| crystal | symmetry | case | method | remark | m_loc(N), q = +3, PAW-sphere projection [μB] |
|---|---|---|---|---|---|
| YAG (Y3Al5O12) | Ia-3d | N on O's site | DFT-r2SCAN | the spin is unsure | 0.94 |